Computed values

r²SCAN+rVV10 gives a freestanding HfO₂ membrane with (101) faces and 5 cation layers, derived from the tetragonal P42/nmc polymorph (surface cell repeated 2 by 1, nothing adsorbed, indexed using cell edges of 3.6, 3.6 and 5.2 Å) (remark: the same calculation in HSE06 missed its lab check; the k-mesh can miss a band edge) an ionisation energy I from bulk Ev (mean of top and bottom faces) of 7.67 eV.